First-principles data

At the r2SCAN level, wurtzite GaN with Zn on 16.7% of the cation sites and Ge on 16.7% of the cation sites (stress-free, one quasi-random Ga32Zn8Ge8N48 cell, uniform polarization reversal through the layered hexagonal structure) (remark: the same calculation in r2SCAN+rVV10 missed its lab check; real films switch at far lower fields) shows an intrinsic coercive field from the path's steepest slope (forward) of 39.8 MV/cm and an intrinsic coercive field from the path's steepest slope (backward) of 39.4 MV/cm.
At the r2SCAN+rVV10 level, wurtzite Al0.67Sc0.33N with Hf on 8.33% of the cation sites and C on 8.33% of the anion sites (stress-free, one quasi-random Al28Sc16Hf4C4N44 cell, uniform polarization reversal through the layered hexagonal structure) (remark: this method missed its lab check; real films switch at far lower fields) shows an intrinsic coercive field from the path's steepest slope (forward) of 9.9 MV/cm and an intrinsic coercive field from the path's steepest slope (backward) of 8.3 MV/cm.
At the r2SCAN level, zirconium-doped wurtzite AlN (6.25% of the cation sites) with 2.08% compensating cation vacancies ((0001) film, -2% biaxial strain, Al44Zr3N48 SQS cell, homogeneous polarization switching via the h-BN-like structure) (remark: the same calculation in r2SCAN+rVV10 missed its lab check; real films switch at far lower fields) shows an intrinsic coercive field from the path's steepest slope (forward) of 38.6 MV/cm and an intrinsic coercive field from the path's steepest slope (backward) of 38.7 MV/cm.
At the r2SCAN level, La,W-codoped polar orthorhombic ZrO2 (Pca2₁) with 6.25% La and 3.12% W on the cation sites (unstressed, one Zr29La2WO64 SQS, uniform polarization inversion, polar → tetragonal → reversed polar) (remark: the same calculation in r2SCAN+rVV10 missed its lab check; real films switch at far lower fields) shows an intrinsic coercive field from the path's steepest slope (forward) of 6.5 MV/cm and an intrinsic coercive field from the path's steepest slope (backward) of 7.5 MV/cm.
At the r2SCAN level, wurtzite AlN with Ca on 16.7% of the cation sites and Zr on 16.7% of the cation sites ((0001) film at -1% biaxial strain, one quasi-random Al32Ca8Zr8N48 cell, uniform polarization reversal through the layered hexagonal structure) (remark: the same calculation in r2SCAN+rVV10 missed its lab check; real films switch at far lower fields) shows an intrinsic coercive field from the path's steepest slope (forward) of 31.0 MV/cm and an intrinsic coercive field from the path's steepest slope (backward) of 33.4 MV/cm.
According to r2SCAN, wurtzite AlN with Ca on 25% of the cation sites and Ge on 25% of the cation sites (stress-free, one quasi-random Al24Ca12Ge12N48 cell, uniform polarization reversal through the layered hexagonal structure) (remark: the same calculation in r2SCAN+rVV10 missed its lab check; real films switch at far lower fields) has an intrinsic coercive field from the path's steepest slope (forward) of 36.7 MV/cm and an intrinsic coercive field from the path's steepest slope (backward) of 35.4 MV/cm.
At the r2SCAN level, polar o-phase (Pca21) ZrO2 containing uncompensated O vacancies at a site concentration of 1.56% ((111) film, +2% biaxial strain, Zr32O63 supercell, uniform polarization reversal via the tetragonal phase) (remark: the same calculation in r2SCAN+rVV10 missed its lab check; real films switch at far lower fields) shows an intrinsic coercive field from the path's steepest slope (forward) of 7.4 MV/cm and an intrinsic coercive field from the path's steepest slope (backward) of 7.4 MV/cm.
According to r2SCAN, polar orthorhombic (Pca21) ZrO2 with La on 6.25% of the cation sites and compensating vacancies on 1.56% of the O sites ((111) film at 0% biaxial strain, one quasi-random Zr30La2O63 cell, uniform polarization reversal with the polar and spacer layers swapping roles) (remark: the same calculation in r2SCAN+rVV10 missed its lab check; real films switch at far lower fields) has an intrinsic coercive field from the path's steepest slope (forward) of 7.9 MV/cm and an intrinsic coercive field from the path's steepest slope (backward) of 2.7 MV/cm.
According to LDA, Ti-alloyed polar Pca2₁ Hf0.5Zr0.5O2 with Ti on 12.5% of cation sites ((111)-oriented film at -2% epitaxial strain, biaxial, one Hf14Zr14Ti4O64 special quasirandom structure, uniform switching through the t-phase) (remark: the same calculation in r2SCAN+rVV10 missed its lab check; the tetragonal structure is distorted; real films switch at far lower fields) has an intrinsic coercive field from the path's steepest slope (forward) of 12.8 MV/cm and an intrinsic coercive field from the path's steepest slope (backward) of 12.3 MV/cm.
At the LDA level, Pca2₁ Hf0.75Zr0.25O2 with 6.25% Gd on cation sites, compensated by vacancies on 1.56% of O sites (unstressed, one Hf23Zr7Gd2O63 SQS, uniform polarization inversion, polar → tetragonal → reversed polar) (remark: the same calculation in r2SCAN+rVV10 missed its lab check; the tetragonal structure is distorted; real films switch at far lower fields) shows an intrinsic coercive field from the path's steepest slope (forward) of 11.5 MV/cm and an intrinsic coercive field from the path's steepest slope (backward) of 8.8 MV/cm.
At the LDA level, zirconium-doped wurtzite Zn0.67Mg0.33O (2.08% of the cation sites) with 2.08% compensating cation vacancies (zero external stress, single Zn30Mg16ZrO48 SQS cell, concerted ferroelectric switching via layered hexagonal geometry) (remark: the same calculation in r2SCAN+rVV10 missed its lab check; real films switch at far lower fields) shows an intrinsic coercive field from the path's steepest slope (forward) of 5.7 MV/cm and an intrinsic coercive field from the path's steepest slope (backward) of 8.1 MV/cm.
According to r2SCAN+rVV10, o-Hf0.5Zr0.5O2 (Pca2_1) anion-doped with Se on 3.12% of the anion sublattice (stress-free boundary conditions, one quasirandom Hf16Zr16O62Se2 simulation cell, whole-cell polarization switching that swaps polar and spacer layers) (remark: this method missed its lab check; real films switch at far lower fields) has an intrinsic coercive field from the path's steepest slope (forward) of 16.8 MV/cm and an intrinsic coercive field from the path's steepest slope (backward) of 8.4 MV/cm.
According to r2SCAN+rVV10, Ce-alloyed polar Pca2₁ Hf0.5Zr0.5O2 with Ce on 12.5% of cation sites ((111) film, +2% biaxial strain, Hf14Zr14Ce4O64 SQS cell, homogeneous polarization switching with polar and spacer layers interchanged) (remark: this method missed its lab check; another path to the same state is lower; real films switch at far lower fields) has an intrinsic coercive field from the path's steepest slope (forward) of 10.9 MV/cm and an intrinsic coercive field from the path's steepest slope (backward) of 10.9 MV/cm.
According to r2SCAN, Mg-doped wurtzite ZnS with Mg on 50% of cation sites (zero external stress, single Zn24Mg24S48 SQS cell, concerted ferroelectric switching via layered hexagonal geometry) (remark: the same calculation in r2SCAN+rVV10 missed its lab check; real films switch at far lower fields) has an intrinsic coercive field from the path's steepest slope (forward) of 27.2 MV/cm and an intrinsic coercive field from the path's steepest slope (backward) of 27.1 MV/cm.
At the r2SCAN level, wurtzite GaN with Zn on 8.33% of the cation sites and Sn on 8.33% of the cation sites (stress-free, one quasi-random Ga40Zn4Sn4N48 cell, uniform polarization reversal through the layered hexagonal structure) (remark: the same calculation in r2SCAN+rVV10 missed its lab check; real films switch at far lower fields) shows an intrinsic coercive field from the path's steepest slope (forward) of 33.8 MV/cm and an intrinsic coercive field from the path's steepest slope (backward) of 33.3 MV/cm.
According to PBEsol, wurtzite Al0.75Sc0.25N with 8.33% Zn and 8.33% Zr on the cation sublattice (zero external stress, single Al28Sc12Zr4Zn4N48 SQS cell, concerted ferroelectric switching via layered hexagonal geometry) (remark: the same calculation in r2SCAN+rVV10 missed its lab check; real films switch at far lower fields) has an intrinsic coercive field from the path's steepest slope (forward) of 8.0 MV/cm and an intrinsic coercive field from the path's steepest slope (backward) of 7.7 MV/cm.
At the LDA level, wurtzite AlN with 8.33% Ga and 8.33% Lu on the cation sublattice (zero external stress, single Al40Ga4Lu4N48 SQS cell, concerted ferroelectric switching via layered hexagonal geometry) (remark: the same calculation in r2SCAN+rVV10 missed its lab check; real films switch at far lower fields) shows an intrinsic coercive field from the path's steepest slope (forward) of 26.9 MV/cm and an intrinsic coercive field from the path's steepest slope (backward) of 26.9 MV/cm.
At the PBEsol level, Pca2₁ ZrO2 with 6.25% Ho on cation sites, compensated by vacancies on 1.56% of O sites (unstressed, one Zr30Ho2O63 SQS, uniform polarization inversion, polar → tetragonal → reversed polar) (remark: the same calculation in r2SCAN+rVV10 missed its lab check; real films switch at far lower fields) shows an intrinsic coercive field from the path's steepest slope (forward) of 7.5 MV/cm and an intrinsic coercive field from the path's steepest slope (backward) of 5.9 MV/cm.
According to LDA, Pca2₁ HfO2 with 6.25% Lu on cation sites, compensated by vacancies on 1.56% of O sites ((111) film, -2% biaxial strain, Hf30Lu2O63 SQS cell, homogeneous polarization switching via Pbcm with O crossing the cation planes) (remark: the same calculation in r2SCAN+rVV10 missed its lab check; real films switch at far lower fields) has an intrinsic coercive field from the path's steepest slope (forward) of 19.1 MV/cm and an intrinsic coercive field from the path's steepest slope (backward) of 20.4 MV/cm.
At the LDA level, wurtzite AlN with 16.7% Mg and 16.7% Sn on the cation sublattice (zero external stress, single Al32Mg8Sn8N48 SQS cell, concerted ferroelectric switching via layered hexagonal geometry) (remark: the same calculation in r2SCAN+rVV10 missed its lab check; real films switch at far lower fields) shows an intrinsic coercive field from the path's steepest slope (forward) of 24.6 MV/cm and an intrinsic coercive field from the path's steepest slope (backward) of 23.5 MV/cm.
According to LDA, polar orthorhombic (Pca21) HfO2 with Sn on 6.25% of the cation sites ((111) film at +2% biaxial strain, one quasi-random Hf30Sn2O64 cell, uniform polarization reversal with oxygen crossing the cation planes, through Pbcm) (remark: the same calculation in r2SCAN+rVV10 missed its lab check; real films switch at far lower fields) has an intrinsic coercive field from the path's steepest slope (forward) of 18.5 MV/cm and an intrinsic coercive field from the path's steepest slope (backward) of 19.2 MV/cm.
According to PBEsol, polar orthorhombic (Pca21) ZrO2 with La on 6.25% of the cation sites and H on 3.12% of the anion sites (stress-free, one quasi-random Zr30La2O62H2 cell, uniform polarization reversal with oxygen crossing the cation planes, through Pbcm) (remark: the same calculation in r2SCAN+rVV10 missed its lab check; real films switch at far lower fields) has an intrinsic coercive field from the path's steepest slope (forward) of 14.2 MV/cm and an intrinsic coercive field from the path's steepest slope (backward) of 14.2 MV/cm.
At the r2SCAN+rVV10 level, polar orthorhombic (Pca21) Hf0.75Zr0.25O2 with Mg on 3.12% of the cation sites and compensating vacancies on 1.56% of the O sites (stress-free, one quasi-random Hf23Zr8MgO63 cell, uniform polarization reversal with oxygen crossing the cation planes, through Pbcm) (remark: this method missed its lab check; real films switch at far lower fields) shows an intrinsic coercive field from the path's steepest slope (forward) of 16.3 MV/cm and an intrinsic coercive field from the path's steepest slope (backward) of 16.5 MV/cm.
According to r2SCAN+rVV10, wurtzite ZnO with Cd on 8.33% of the cation sites ((0001) film at -1% biaxial strain, one quasi-random Zn44Cd4O48 cell, uniform polarization reversal through the layered hexagonal structure) (remark: this method missed its lab check; real films switch at far lower fields) has an intrinsic coercive field from the path's steepest slope (forward) of 44.8 MV/cm and an intrinsic coercive field from the path's steepest slope (backward) of 43.8 MV/cm.